First-principles data

Within PBE+D3(BJ), the Zn_{In} defect (next to 1 In and 3 S) in ordered InSe0.5S0.5 [P-6m2] (6.25% Zn) (remark: doubtful: the moment doesn't fit the electron count, so bands are partly filled on this k-mesh) is found to have a total spin magnetic moment of the cell of 0.555 μ_B and a max. atomic spin moment ms of 0.027 μ_B.
Within GGA-PBEsol, the Cd_{Ga} defect (site 3 of 3) in ordered In0.5Ga0.5N [P3m1] (1 in 9) (remark: doubtful) is found to have a total spin magnetic moment of the cell of 0.003 μ_B and a max. atomic spin moment ms of 0.000 μ_B.
Within GGA-PBEsol, a neutral H interstitial in HAlO2 [Pmn21] (32-atom cell) is found to have a total spin magnetic moment of the cell of 1 μ_B and a max. atomic spin moment ms of 0.350 μ_B.
Ge substituting for P (site 3 of 7) in Ga4Al4P7As [P3m1] (14.3% Ge) was studied in PBE0 (remark: doubtful), where its total spin magnetic moment of the cell equals 0.000 μ_B and its max. atomic spin moment ms equals 0.000 μ_B.
Within LDA, the Ga_{Pb} defect in PbSnSTe [R3m] (25% Ga) (remark: doubtful) is found to have a total spin magnetic moment of the cell of 0.111 μ_B and a max. atomic spin moment ms of 0.035 μ_B.
Within WC, the neutral Ta_{i} defect in Li5TaO5 [C2/m] (33-atom cell) (remark: doubtful) is found to have a total spin magnetic moment of the cell of 0.416 μ_B and a max. atomic spin moment ms of 0.165 μ_B.
Within GGA-PBE, the F_{O} defect (next to 3 La and 1 Lu) in La2Y2Lu2O9 [P3m1] (1 in 27) is found to have a total spin magnetic moment of the cell of 1 μ_B and a max. atomic spin moment ms of 0.054 μ_B.
Within GGA-PBEsol, a neutral Cd vacancy (next to 4 Se) in Cd3SSe2 [I-4m2] (30-atom cell) (remark: doubtful: the moment doesn't fit the electron count, so bands are partly filled on this k-mesh) is found to have a total spin magnetic moment of the cell of 1.249 μ_B and a max. atomic spin moment ms of 0.130 μ_B.
The O_{F} defect (next to 1 Hg) in Cs2HgF4 [I4/mmm] (under -1.5% of biaxial strain in the (001) plane (on the ordered crystal's own axes), 1 in 20) was studied in LDA, where its total spin magnetic moment of the cell equals 1 μ_B and its max. atomic spin moment ms equals 0.311 μ_B.
Within GGA-PBEsol, the neutral H_{i} defect in BiAsO4 [P21/c] (24-atom cell) is found to have a total spin magnetic moment of the cell of 1 μ_B and a max. atomic spin moment ms of 0.195 μ_B.
The Ag_{Cd} defect in hexagonal CsCdBr3 (1 in 6) was studied in HSE06 (remark: doubtful), where its total spin magnetic moment of the cell equals 1 μ_B.
A neutral N vacancy (site 1 of 4) in GaAl3N4 [Cm] (under -2.25% of biaxial strain in the (001) plane ({10-11} on the underlying hexagonal axes), 32-atom cell) was studied in GGA-PBEsol (remark: doubtful), where its total spin magnetic moment of the cell equals 0.121 μ_B and its max. atomic spin moment ms equals 0.011 μ_B.